* amorphous GeS2, one CO2 molecule: PBE0-D3(BJ) on r2SCAN+rVV10 geometries (remark: not checked against measurements; a learned potential made the glass; in some cells the barrier is only a lower bound for its path) barrier to permeation (highest point of the easiest path through the glass, relative to the free gas, median over 5 cells) 0.25 eV
* amorphous TiSi2O6, one NO molecule, at one cell's bottleneck, in a ring of 3 Ti, 4 Si and 7 O atoms, centred 1.97 Å from the nearest atom of the undisturbed glass, closest contact N to O 2.40 Å: rev-vdW-DF2 on r2SCAN+rVV10 geometries (remark: not checked against measurements; a learned potential made the glass; the search can miss sites where the gas takes an electron or reacts) barrier to permeation (highest point of the easiest path through the glass, relative to the free gas) 0.62 eV, barrier to diffusion (highest point of the easiest path through the glass, relative to the lowest site) 1.00 eV